r2SCAN+SOC gives Au1 Pt1 (#129) a volume per atom of 16.3 Å³/atom. r2SCAN gives Mg1 Pb2 Sn2 Te5 (#44) a volume per atom of 32.3 Å³/atom.